B₃Ca₄MgN₆ [Im3̄m, cubic] was studied in r²SCAN, where its reflectivity for light of wavelength 450 nm equals 11 %, its reflectivity for light of wavelength 550 nm equals 8 %, its reflectivity for light of wavelength 633 nm equals 5 % and its reflectivity for light of wavelength 650 nm equals 4 %. In₂MgSn₃ [Cmmm, orthorhombic] was studied in r²SCAN, where its interband imaginary permittivity ε″ at 3 eV equals 10 and its interband imaginary permittivity ε″ at 5 eV equals 2.3. Within r²SCAN+rVV10 shifted to the HSE06 gap, C₁₀H₁₁CrNO₂ [P2₁/m, monoclinic] is found to have a direct absorption edge (α = 1 μm⁻¹) of 4.23 eV, a computed onset energy in excess of the band gap E_g of 0.09 eV, a direct absorption edge (α = 10 μm⁻¹) of 4.82 eV, a 589 nm absorption coefficient due to k-conserving transitions of 0.00 per μm and a theoretical maximum power conversion efficiency of a 0.5 μm thick solar cell from direct absorption of 0.0 %. Ba4Au3Al [Pmm2] was studied in r²SCAN, where its Re(ε) at 633 nm equals -5.2 and its imaginary relative permittivity (2nk) at 633 nm equals 8.9. Ge₂Ta₃ [P4/mbm, tetragonal] was studied in r²SCAN, where its interband imaginary permittivity ε″ at 3 eV equals 13 and its interband imaginary permittivity ε″ at 5 eV equals 12. Li₆O₆Pu [R3̄m, rhombohedral] was studied in r²SCAN, where its closest Li–O contact distance equals 1.94 Å and its closest Pu–O contact distance equals 2.07 Å. Within HSE06, Ca₂ScSe₄Y [P2/m, monoclinic] is found to have a computed E_gap of 0.00 eV. La6RuSe5 [C2/m] was studied in r²SCAN+rVV10, where its density equals 6.50 g/cm3.